binary-encounter-Bethe (BEB) theory on Hartree-Fock orbitals with an ωB97M-V threshold gives gaseous BH3(NCMe) (name: (acetonitrile)trihydridoboron) (remark: this method missed its lab check) a peak total electron-impact ionization cross section of 9.23 Å².